Calculated properties

one adsorbed Ni atom on a (111)-oriented Ir substrate compressed by 1.5% along both in-plane directions was studied in r2SCAN+rVV10, where its distance to the nearest Ir atom (at its lowest site) equals 2.44 Å, its height above the clean surface's outermost atom (at its lowest site) equals 1.91 Å, its Bader charge (at its lowest site) equals 0.35 e, its magnitude of its Hirshfeld spin moment (at its lowest site) equals 0.95 μB and its energy in the hcp hollow less that in the fcc hollow equals 0.012 eV.